According to DFT (PBE), a (0001)-oriented GaRu$_3$ surface [P6$_3$/mmc, no. 194] (d$_{slab}$ = 6.5 Å) has a surface energy per unit area of 1.6 J/m^2.
At the PET-OMat-S (machine-learned potential) level, a (10-10)-oriented AlNbTiC surface [P-3m1, no. 164] (d$_{slab}$ = 13.3 Å) shows a surface energy per unit area of 2.6 J/m^2.
According to r2SCAN meta-GGA, the (010) surface of α-V2O5 [Pmmn] (5.8 Å film) has a surface energy per unit area of 0.8 J/m^2.
According to r2SCAN+rVV10, a (110)-oriented ordered NiSi$_{0.5}$Ge$_{0.5}$ surface [Pmc2$_1$, no. 26] (d$_{slab}$ = 8.7 Å) (remark: doubtful: it includes the strain energy of another functional's geometry) has a surface energy per unit area of 1.7 J/m^2.
According to MACE-MPA-0 (machine-learned potential), the (110) surface of TiNbGe4 [F222] (6.5 Å film) has a surface energy per unit area of 1.5 J/m^2.
According to DFT (PBEsol), a (0001)-oriented aluminum monophosphide surface [R-3m, no. 166] (d$_{slab}$ = 13.2 Å) has a surface energy per unit area of 1.5 J/m^2.
According to optB86b-vdW, a (010)-oriented monoclinic zirconium(IV) oxide surface (d$_{slab}$ = 10.4 Å) (remark: doubtful: it includes the strain energy of another functional's geometry) has a surface energy per unit area of 2.8 J/m^2. Measurements on ZrO2 (monoclinic, P21/c) find a mean surface energy of 3.4 J/m² (surface enthalpy, anhydrous surface, averaged over facets, calorimetry on nanoparticles).
According to WC, a (11-20)-oriented ordered Cs$_{0.5}$Rb$_{0.5}$F surface [R-3m, no. 166] (d$_{slab}$ = 4.2 Å) (remark: doubtful: it includes the strain energy of another functional's geometry) has a surface energy per unit area of 0.2 J/m^2.